Computed values

Compound	Symmetry	Theory	K0 [GPa]
Sc5Sn	Cmmm	r2SCAN meta-GGA	65